First-principles data

## gas-phase reaction HfI4 + SiH(OSiH3)3 → HfHI3 + SiI(OSiH3)3, second reactant: a molecular model of a hydride; surface modeled: silica
r2SCAN-D4//ωB97X-D3(BJ) results
remark: not checked against measurements; the saddle lies below the separated products; another of the model's groups binds in the highest saddle, which may lie too low
activation enthalpy at 298 K relative to the separated reactants on the singlet surface: 65.0 kJ/mol

## gas-phase reaction ZrCl3(NEtMe) → ZrCl3(NHMe) + C2H4
ωB97M-V//PBE0-D3(BJ) results
remark: not checked against measurements
enthalpy of activation, ΔH‡, at T = 298 K for one step: 312.7 kJ/mol
Gibbs free energy of activation at 298 K and 1 bar (one step): 311 kJ/mol
Gibbs free energy of activation at 500 K and 1 bar (one step): 310 kJ/mol
Gibbs free energy of activation at 700 K and 1 bar (one step): 308 kJ/mol

## the gas-phase reaction SiMeCl3 + H2O → SiCl3(OH) + CH4
ωB97M-V//PBE0-D3(BJ) in PySCF results
remark: not checked against measurements; the barrier from the reactants' complex may be much higher
enthalpy of activation at 298 K (one step, relative to separated reactants): 184.7 kJ/mol

## gas-phase reaction SiMe3(NMe2) + H2O → SiMe2(NMe2)(OH) + CH4
ωB97M-V//PBE0-D3(BJ) results
remark: not checked against measurements; the barrier from the reactants' complex may be much higher
enthalpy of activation at 298 K (one step, relative to separated reactants): 180.4 kJ/mol
ΔG^‡ at 298 K, 1 bar for one step, referenced to isolated reactants: 232 kJ/mol
ΔG^‡ at 500 K, 1 bar for one step, referenced to isolated reactants: 266 kJ/mol
ΔG^‡ at 700 K, 1 bar for one step, referenced to isolated reactants: 299 kJ/mol